Formula & System & Functional & Remark & Result \\
\hline
hydroxylated α-cristobalite SiO2(101) (single silanols, 4.9 OH/nm²) & band of the O-H stretch of hydrogen-bonded OH bonded to Al and Si (one mode per cell) at the reacting site after the step Al-O-H* + HfCl4 → Al-O-HfCl3* + HCl (earlier: AlMe3 monomer binds at O-H and loses Me as CH4, then H2O replaces the grafted group's Me with OH, releasing CH4 (twice)), 1.6 nm² surface cell & PBEsol & such values missed their lab check in r2SCAN+rVV10; the product may have lower forms & ν̃_harm 2865 cm-1 \\
all-amorphous Al2O3-on-InGaZnO4 stack & Ga atom (bonded to 1 N at 1.78 Å and 2 O at 1.78 to 1.79 Å; bonded to the added N; 0.8 Å into the amorphous InGaZnO4 from the interface) at an O vacancy with 2 N in place of 2 O beside it (charge 0; 0.6 Å into the amorphous InGaZnO4 from the interface) in a stack & r2SCAN ΔSCF on HSE06 geometries & atoms' shifts narrowly missed their lab check; one small model of the interface; includes a wider rearrangement of the stack & Ga 2p BE shift vs. the same atom without the defect 0.86 eV \\
clean (-111)-oriented monoclinic HfO2 surface & surface Hf atom (bonded to 6 O, and to F of the adsorbate; 1.3 Å below the adsorbate-free surface's top heavy atom; one of 2 alike) beside intact adsorbed BF3, θ = 0.76 nm⁻² & r2SCAN on r2SCAN+rVV10 geometries & - & initial-state Bader charge of Hf (no core hole) 2.67 e; atoms-in-molecules (AIM) charge on Hf with the core vacancy present and its charge counted 2.81 e; range (max − min) of Hf 4f7/2 shifts over like atoms in the initial-state approximation 0.09 eV \\
bare monoclinic ZrO2(-111) & C atom (bonded to 2 H, C and Ga; C-C 1.53 Å, C-Ga 1.99 Å) of intact adsorbed GaEt3, coverage 0.75 per nm² & r2SCAN on r2SCAN+rVV10 geometries & - & initial-state Bader charge of C (no core hole) -0.31 e; atoms-in-molecules (AIM) charge on C with the core vacancy present and its charge counted -1.15 e; ΔN_Bader of the adsorbate (core-hole state minus ground state, overestimates charge transfer) 0.13 \\